At the LDA on r2SCAN+rVV10 geometries level, a polar o-phase (Pca21) HfO2 (101) film with 8 layers of metal ions and vacuum on both sides (c as the polar axis, uptake of 1 H2O per surface plus transfer of 1 H⁺ from the positive to the negative surface, cell area 36 Å²) (remark: not checked against measurements) shows a surface energy σ (mean of both faces, relative to the crystal and free H2O at 0 K) of 0.94 J m⁻², a formation energy relative to monoclinic P21/c bulk and gas-phase H2O at 0 K of 316.8 meV per cation, a bulk energy of the parent phase with respect to monoclinic P21/c bulk of 48.6 meV per cation and a total adsorption energy E_ads of H2O per cell, referenced to the clean film (negative = exothermic) of -5.732 eV.

At the LDA on r2SCAN+rVV10 geometries level, a polar o-phase (Pca21) Hf0.5Zr0.5O2 (110) film with 8 layers of metal ions and vacuum on both sides (c-axis polarization, plane-by-plane Hf/Zr alternation, top and bottom each with 2 × (2 F in place of one O) per 37 Å² cell) (remark: not checked against measurements) shows a surface energy σ (mean of both faces, relative to the crystal and free HF and H2O at 0 K) of -0.41 J m⁻², an E_rel w.r.t. bulk monoclinic P21/c, HF(g) and H2O(g) at 0 K of -74.1 meV per cation, a bulk energy of the parent phase with respect to monoclinic P21/c bulk of 43.9 meV per cation, a reaction energy relative to the bare film per O replaced by 2 F, consuming HF and releasing H2O (negative if favorable) of -2.522 eV and an absolute electrostatic potential energy difference between the vacuum regions on either side of the slab of 0.01 eV.

At the PBEsol on r2SCAN+rVV10 geometries level, a polar o-phase (Pca21) ZrO2 (001) film with 3 layers of metal ions and vacuum on both sides (c as the polar axis, uptake of 2 H2O per surface plus transfer of 1 H⁺ from the positive to the negative surface, cell area 27 Å²) (remark: not checked against measurements) shows a surface energy σ (mean of both faces, relative to the crystal and free H2O at 0 K) of -0.28 J m⁻², a formation energy relative to monoclinic P21/c bulk and gas-phase H2O at 0 K of -104.8 meV per cation and a bulk energy of the parent phase with respect to monoclinic P21/c bulk of 52.3 meV per cation.